First-principles data

Q: What does r2SCAN meta-GGA give for oxygen vacancy with incorporated hydrogen near the interface between amorphous HfO2 and the amorphous Al2O3 beneath it (0.1 Å into the amorphous Al2O3 from interface 1) (remark: one site in one model; the glass itself may hold the carrier; the same calculation in HSE06 missed its lab check)?
A: The defect level (+1/-1) above EV of a-HfO2 is 3.88 eV.

Q: What does HISS give for W_Hf near the a-HfO2/a-SiO2 interface (0.3 Å into the amorphous HfO2 from interface 2, at a site bonded to 7 O) (remark: one site in one model; a metastable level in HSE06; includes a wider rearrangement of the stack; not converged with the cell's size; the same calculation in HSE06 missed its lab check)?
A: The defect level (0/-2) above EV of a-HfO2 is 4.81 eV.